First-principles data

Formula, Space group, System, Method, Result
h-boron nitride, -, gold interstitial (Au_i), r²SCAN+rVV10, Bader charge on Au for defect charge state q = +1 0.37 e; Bader charge on Au for defect charge state q = 0 -0.08 e; Bader charge on Au for defect charge state q = -1 -0.53 e
cubic carbon, #227, gold substitutional (Au_C), r2SCAN, Bader charge on Au for defect charge state q = +2 0.58 e; Bader charge on Au for defect charge state q = -1 0.35 e; Bader charge on Au for defect charge state q = -2 0.25 e
4H-carborundum, -, "substitutional gold on the silicon site (Au_Si), lattice site of multiplicity 2 and Wyckoff letter b, bonded to 4 C, bond lengths averaging 1.89 Å", r2SCAN, Bader charge on Au for defect charge state q = +2 0.38 e; Bader charge on Au for defect charge state q = +1 0.32 e; Bader charge on Au for defect charge state q = 0 0.25 e; Bader charge on Au for defect charge state q = -1 0.18 e; Bader charge on Au for defect charge state q = -2 0.08 e; Bader charge on Au for defect charge state q = -3 -0.04 e
alpha-germanium(II) telluride, -, substitutional gold on the germanium site (Au_Ge), r²SCAN+rVV10, Bader charge on Au for defect charge state q = -1 -0.20 e